DFT results

* La5Mo4O16 (P1): r2SCAN+U, at 300 K with vibrations r2SCAN+U volume at 300 K including vibrational effects 13.49 Å3/atom
* TiCu$_3$NaSe$_4$ (Cm, No. 8): HSE06 calculated band-gap energy 2.0 eV
* Sm2Te3 (Pnma): HSE06+D3 E$_{form}$ -1.8 eV per atom
* La2YMg2 (R-3m): r2SCAN bulk modulus K 34 GPa
* HfTi2Mo3Si12 (C222): r2SCAN shear elastic modulus 146 GPa, Young's modulus (Y) 345 GPa
* ordered Mg$_{2.75}$Hg$_{0.25}$As$_2$ (I4$_1$, No. 80): HSE06 calculated band-gap energy 1.5 eV
* SnTiF$_6$ (P1, No. 1): DD-r2SCANH with spin-orbit coupling calculated band-gap energy 5.9 eV
* TlLa$_3$ (Pm$\bar{3}$m, No. 221): r2SCAN+rVV10 D$_{calc}$ 8.08 g/cm3, formation energy with respect to competing phases -7 meV per atom, E$_{coh}$ per atom 4.09 eV per atom, electronic density of states at the Fermi level N(E$_F$) 1.18 per eV per atom
* Al$_2$BeSiN$_4$ (I$\bar{4}$, No. 82), temperature: 300, grain: 20: Boltzmann equation in r2SCAN+rVV10 average lattice thermal conductivity at 300 K from the Boltzmann transport equation with r2SCAN 138.17 W m-1 K-1, smallest principal value of the lattice thermal conductivity tensor at 300 K from the Boltzmann transport equation with r²SCAN 130.09 W m-1 K-1, κ$_L$,max/κ$_L$,min at 300 K (r2SCAN, BTE) 1.09, mean relative phonon linewidth at 300 K (BTE, r2SCAN) 0.20 %, off-diagonal fraction κ$_{OD}$/κ$_L$ at 300 K (BTE, r2SCAN) 0.08 %, orientationally averaged lattice contribution to the thermal conductivity for a crystallite size of 20 nm at 300 K (vdW-corrected r2SCAN) 20.8 W m-1 K-1
* GaGe$_4$As (P3m1, No. 156): r2SCAN+rVV10 volume per atom 23 Å3/atom
* Nb$_2$ScC$_2$N (I4/mmm, No. 139): r2SCAN D$_{calc}$ 6.60 g/cm3, formation energy with respect to competing phases 31 meV per atom, E$_{coh}$ per atom 7.28 eV per atom, electronic density of states at the Fermi level N(E$_F$) 0.26 per eV per atom
* Sc$_8$O$_7$N (Pmmm, No. 47): r2SCAN E$_{form}$ -3.0 eV per atom
* Na2AgAuS2 (C2/m): r2SCANh volume per atom 22 Å3/atom
* Zr$_6$ON$_2$ (Pnnm, No. 58), (102)-oriented surface: r2SCAN surface energy γ 2.0 J/m^2
* niggliite (SnPt): Meep, on r2SCAN contrast of the reticle's dense line/space pattern 93.3 %, mask's best-focus shift between two pitches 9.3 nm
* Bi$_3$Ni$_2$Zr$_2$K (P3m1, No. 156): r2SCAN E$_{form}$ -0.5 eV per atom